We ran HSE06 on F on O's site next to Lu on Hf's site in monoclinic HfO2 [P21/c] (charge -1, spin 1/2, on the O site with 3 Hf at a mean 2.08 Å, about C1 symmetry, nucleus: O with 4 Hf at 2.12 to 2.29 Å, 2.13 Å from the atom with the most spin) and found that its ¹⁷O hyperfine coupling (Axx + Ayy + Azz)/3 is -4.24 MHz, its anisotropic ¹⁷O hyperfine coupling constant b (A∥ = a + 2b) is -7.13 MHz, its ¹⁷O quadrupole coupling constant is 0.38 MHz, its electric field gradient asymmetry parameter is 0.72, its N↑ − N↓ in the atom's Voronoi cell is 0.090 electrons and its p contribution to the site's PAW-sphere spin magnetisation is 0.021 electrons.
When Ti on Zr's site next to a vacancy of O in monoclinic ZrO2 [P21/c] (charge 0, spin 1, on the O site with 3 Zr at a mean 2.09 Å, about C1 symmetry, nucleus: O with 4 Zr at 2.13 to 2.31 Å, 6.09 Å from the atom with the most spin) is calculated with PBEsol on HSE06 geometries, the ¹⁷O hyperfine coupling (Axx + Ayy + Azz)/3 is -5.36 MHz, the anisotropic ¹⁷O hyperfine coupling constant b (A∥ = a + 2b) is -0.55 MHz, the ¹⁷O quadrupole coupling constant is -0.94 MHz and the N↑ − N↓ in the atom's Voronoi cell is 0.009 electrons.
When the complex formed by a Ca-for-Ga substitution and the Ga vacancy in beta-gallium oxide [C2/m] (charge -1, spin 1/2, on the Ga site with 4 O at a mean 1.84 Å and the Ga site with 6 O at a mean 2.00 Å, about C1 symmetry, nucleus: O with 3 Ga at 1.83 to 1.95 Å, 2.56 Å from the atom with the most spin) is calculated with r2SCAN on HSE06 geometries (remark: in a test radical the isotropic part was over 25% off the all-electron value), the ¹⁷O hyperfine coupling (Axx + Ayy + Azz)/3 is -5.97 MHz and the anisotropic ¹⁷O hyperfine coupling constant b (A∥ = a + 2b) is -2.77 MHz.
When the complex formed by a Cl-for-O substitution and a Ga-for-Al substitution in α-alumina (charge 0, spin 1/2, about C1 symmetry, nucleus: O with 3 Al at 1.83 to 1.93 Å and 1 Ga at 1.98 Å, 1.98 Å from the atom with the most spin) is calculated with PBEsol on HSE06 geometries (remark: this charge is never the stable one), the ¹⁷O hyperfine coupling (Axx + Ayy + Azz)/3 is -122 MHz, the anisotropic ¹⁷O hyperfine coupling constant b (A∥ = a + 2b) is -15.7 MHz and the N↑ − N↓ in the atom's Voronoi cell is 0.103 electrons.
When the complex formed by an Al-for-Hf substitution and a Ta-for-Hf substitution in HZO [Pc] (polar orthorhombic phase, Hf and Zr in alternate (001) planes, charge -1, spin 1/2, about C1 symmetry, nucleus: O with 1 Al at 2.05 Å, 2 Zr at 2.15 to 2.31 Å and 1 Ta at 2.26 Å, 2.26 Å from the atom with the most spin) is calculated with HSE06, the ¹⁷O hyperfine coupling (Axx + Ayy + Azz)/3 is -0.37 MHz, the anisotropic ¹⁷O hyperfine coupling constant b (A∥ = a + 2b) is -4.14 MHz, the ¹⁷O quadrupole coupling constant is -1.32 MHz, the electric field gradient asymmetry parameter is 0.25, the N↑ − N↓ in the atom's Voronoi cell is 0.037 electrons and the p contribution to the site's PAW-sphere spin magnetisation is 0.010 electrons.
We ran HSE06 on a Hg-for-Ti substitution in rutile titanium dioxide (charge -1, spin 1/2, about Ci symmetry, nucleus: O with 2 Ti at 1.93 to 1.94 Å and 1 Hg at 2.13 Å, 2.13 Å from the atom with the most spin, mean of 2 alike) (remark: this charge is never the stable one) and found that its ¹⁷O hyperfine coupling (Axx + Ayy + Azz)/3 is -43.6 MHz, its anisotropic ¹⁷O hyperfine coupling constant b (A∥ = a + 2b) is -36.6 MHz, its ¹⁷O quadrupole coupling constant is -6.65 MHz, its electric field gradient asymmetry parameter is 0.58, its N↑ − N↓ in the atom's Voronoi cell is 0.223 electrons and its net s-electron spin within the atom's projector augmented-wave sphere is 0.007 electrons.
When Pd on Mg's site in MgO [Fm-3m] (charge +1, spin 1/2, about D4h symmetry, nucleus: O with 5 Mg at 2.05 to 2.11 Å and 1 Pd at 2.21 Å, 2.21 Å from the atom with the most spin, mean of 2 alike) is calculated with DD-PBE0 on HSE06 geometries, the ¹⁷O hyperfine coupling (Axx + Ayy + Azz)/3 is -76.4 MHz, the anisotropic ¹⁷O hyperfine coupling constant b (A∥ = a + 2b) is -25.0 MHz, the ¹⁷O quadrupole coupling constant is -2.75 MHz and the N↑ − N↓ in the atom's Voronoi cell is 0.143 electrons.